Simulation summary

LuNi4Al [F-43m, cubic] was studied in optB88-vdW, where its calculated band gap equals 0.00 eV.
Within r²SCAN, Ni2CuAl4 [I4/mmm, tetragonal] is found to have a density of 5.093 g/cm³, a mean distance to the nearest neighbour of 2.482 Å, a lattice constant a of 5.756 Å, a lattice constant c of 5.684 Å and a mean distance from the Al site to its 12 nearest neighbours of 2.674 Å.